DFT results

gaseous SnCl3(OH2) (name: aquatrichlorotin) was studied in ωB97M-V//ωB97X-D3(BJ) (remark: not checked against measurements), where its AIE equals 7.35 eV.